Compound & Symmetry & System & Functional & Remark & Result \\
\hline
wurtzite GaN & P63mc & Ca on Ga's site next to S on N's site, charge 0, C3v symmetry, local vibrational mode: the 2nd highest of 2, mainly a stretch of Ga-S, degenerate, in a phonon gap & DFT (r2SCAN) & - & kinetic energy distribution (KED) fraction for the S atom in the defect 0.72; fractional contribution to the mode kinetic energy from a Ga neighbour 2.23 Å away from the S of the defect 0.17; fractional contribution to the mode kinetic energy from a Ca neighbour 2.52 Å away from the S of the defect 0.05; fractional contribution to the mode kinetic energy from a Ga neighbour 2.22 Å away from the S of the defect 0.02; inclination to the c axis of the motion of the sulfur atom in the defect 68 deg \\
substitutionally V-doped HfS₂ (P-3m1, 11.1% of Hf sites, 1.7×10²¹ cm⁻³) & - & bulk layered crystal, periodic array of neutral dopants, at the undoped r2SCAN+rVV10 lattice, no spin-orbit coupling & TASK on r2SCAN+rVV10 geometries & not checked against measurements & calculated mean energy of the 2nd-lowest spin-majority impurity band within the band gap above the VB edge 0.61 eV; calculated lower edge of the second-lowest majority-spin in-gap impurity band relative to the valence band maximum 0.53 eV; calculated second-lowest majority-spin in-gap impurity band, top above E_VBM 0.63 eV; filling of the second-lowest majority-spin dopant-induced band in the gap 0.0 %; V projection of the second majority-spin impurity band up from the bottom of the gap 81 %; projection of the second-lowest majority-spin in-gap impurity band onto the atoms adjacent to V 10 % \\
Sn at the (21-31) twin boundary in hcp Ru & - & substituting for Ru, 3.21 solute atoms per nm² & DFT (r2SCAN) & - & minimum Sn-Ru distance 2.61 Å; Sn solute Bader net charge 0.59 e; segregation-induced normal expansion of the grain boundary, relative to the undecorated boundary 0.19 Å \\
periclase (magnesium monoxide) & - & gold-on-magnesium substitution, charge 0, spin 1/2, about D4h symmetry, nucleus: Mg with 6 O at 2.09 to 2.12 Å, 2.99 Å from the atom with the most spin, mean of 4 alike & hybrid DFT (HSE06) & the isotropic part lacks core polarization & ²⁵Mg isotropic hyperfine coupling constant 0.78 MHz; b(²⁵Mg) = (A∥ − a)/2 -0.10 MHz \\
nitrided SiO₂ layer on the basal faces of 4H-SiC & - & Si atom (bonded to 3 O at 1.62 to 1.64 Å and 1 C at 1.96 Å; 1.0 Å from the defect's centre; 1.4 Å into the amorphous SiO2 from the interface at the C face (000-1) of 4H-SiC) at an O vacancy (charge 0; 0.6 Å into the amorphous SiO2 from the interface at the C face (000-1) of 4H-SiC) in a stack & HSE06 ΔSCF & atoms' shifts narrowly missed their lab check; one small model of the interface; a lower structure may be missing; the frozen core made Si's shifts 12% too large in test molecules & defect-induced shift in the Si 2p binding energy of the same atom -0.04 eV \\
monoclinic indium gallium zinc oxide (InGaZnO₄) & P2/m & aluminum-on-gallium substitution complexed with the zinc vacancy, with its cations ordered, net spin 0 μB at charge 0 and 1 μB at charge -1, in a metastable form at charge 0 & hybrid DFT (HSE06) & one charge is never the lowest (negative U); may be a broken-symmetry spin state; such values missed their lab check & lattice relaxation energy in charge state 0, starting from the relaxed structure of charge state -1 0.73 eV; lattice relaxation energy in charge state -1, starting from the relaxed structure of charge state 0 1.14 eV \\
(100) surface of Si₀.₅Ge₀.₅ in the 2×1 reconstruction with one H at each end of every dimer & - & etch step (*GeH)(*Si)2SiH + F2(g) → (*Si)2SiHF + *GeHF (F2 breaking the Si-Ge dimer bond), at the Si that starts bonded to H at 1.49, Si at 2.35, Si at 2.36 and Ge at 2.46 Å, whose 2.46 Å bond breaks, 1.22 nm² cell & RPBE//r2SCAN+rVV10 & not checked against measurements; one random arrangement of the alloy & ΔE (separated reactants → product) -6.22 eV \\
a-Ga-Zn-O (cation ratio Ga:Zn = 5:1) & - & Ga atom (bonded to 5 O; 2.82 Å from the defect) at interstitial H (charge -1; as a hydroxyl; nearest metals Zn at 2.5 Å, Ga at 2.5 Å, Ga at 2.5 Å, Ga at 2.6 Å and Ga at 2.8 Å) & LAK on r2SCAN geometries & such values missed their lab check; a learned potential made the glass; metals trap two of the electrons; includes a lasting rearrangement of the glass & nuclear quadrupole coupling constant C_Q of ⁷¹Ga -16.3 MHz \\
a-Ga-Zn-O (cation ratio Ga:Zn = 1:2) & - & Ga atom (bonded to 4 O at 1.80 to 1.92 Å), defect-free, quenched sample 3 & DFT (r2SCAN) & such values missed their lab check; a learned potential made the glass & nuclear quadrupole coupling constant C_Q of ⁷¹Ga 18.4 MHz; asymmetry parameter of the nuclear quadrupole interaction 0.70 \\
ferroelectric orthorhombic hafnium(IV) oxide & - & titanium-on-hafnium substitution complexed with the hydrogen interstitial, charge 0, spin 1/2, about C1 symmetry, nucleus: O with 1 H at 0.97 Å, 1 Ti at 2.15 Å and 2 Hf at 2.25 to 2.29 Å, 2.15 Å from the atom with the most spin & r2SCAN on HSE06 geometries & the electron may be partly the host's own & electric quadrupole interaction constant eQV_zz/h of O-17 -6.23 MHz; N↑ − N↓ in the atom's Voronoi cell 0.009 electrons \\
bare Al(111) & - & surface Al atom (bonded to 7 Al, and to N of the adsorbate; level with the adsorbate-free surface's top heavy atom) beside the adsorbed product of the step N2H4 → NHNH2* + H* (N2H4 dissociates at a bond to H), coverage 0.91 per nm² & PBEsol ΔSCF on r2SCAN+rVV10 geometries & its lab check passed, but had no case like this; the product may have lower forms & BE(Al 2p3/2) relative to the Fermi edge with single-line experimental calibration 72.95 eV; XPS chemical shift of Al 2p3/2 from the substrate component 0.30 eV \\
amorphous In-Ga-Zn oxide (In:Ga:Zn = 2:3:1) & - & O atom (bonded to 1 In and 3 Ga; 3.23 Å from the defect) at interstitial H (charge +1; as a hydroxyl; nearest metals Ga at 2.6 Å, Ga at 2.6 Å, In at 2.7 Å, Zn at 2.8 Å and Ga at 2.8 Å) & HSE06 on r2SCAN geometries & such values missed their lab check; a learned potential made the glass; includes a lasting rearrangement of the glass & ¹⁷O C_Q -3.48 MHz \\